{"formula": "trigonal Ba₃SeTe₂", "sg": "P-3m1, trigonal", "case": "at T = 300 K", "xc": "r2SCAN+rVV10", "lattice contribution to the thermal conductivity along a within one grain of size 100 nm [W/(m·K)]": 3.6, "b-axis κ_ph within one 100 nm crystallite [W/(m·K)]": 3.6, "c-axis κ_ph within one 100 nm crystallite [W/(m·K)]": 3.8}
{"formula": "cubic As₂Ba₄Se", "sg": "Fd-3m, cubic", "xc": "r2SCAN+rVV10", "isochoric specific heat capacity (298 K) [J/(g K)]": 0.220}